Calculated properties

1. Rb2Rh(NO3)5·H2O in #2: r²SCAN + SOC spin-splitting energy ΔE (VB) 0.00 meV, k-linear spin-splitting coefficient of the valence band 0.00 eV Å, spin-splitting energy ΔE (CB) 0.00 meV, coefficient α of the linear-in-k spin splitting in the conduction band 0.00 eV Å
2. C2H6N3O4PS in Cc: r²SCAN + SOC spin-splitting energy ΔE (VB) 1 meV, spin-splitting energy ΔE (CB) 0.00 meV
3. Tl2SrThCl8 in #47: r²SCAN + SOC spin-splitting energy ΔE (VB) 0.00 meV, k-linear spin-splitting coefficient of the valence band 0.00 eV Å, spin-splitting energy ΔE (CB) 0.00 meV, coefficient α of the linear-in-k spin splitting in the conduction band 0.00 eV Å
4. NaH2SeI in #51: r²SCAN + SOC spin-splitting energy ΔE (VB) 0.00 meV, k-linear spin-splitting coefficient of the valence band 0.00 eV Å, spin-splitting energy ΔE (CB) 0.00 meV, coefficient α of the linear-in-k spin splitting in the conduction band 0.00 eV Å